Computed values

WN in Pm-3m, interstitial B, most stable site, B next to 6 W; r²SCAN; d_min(B-W): 2.15 Å; B offset from the nearest ideal W position: 2.05 Å